According to r²SCAN, monoclinic MoO2 (P21/c) has a modulus of rigidity of 133 GPa and a Young modulus of 344 GPa.
At the r2SCAN+rVV10 level, SrY3Si4 (Imm2) shows a modulus of rigidity of 58 GPa and a Young modulus of 139 GPa.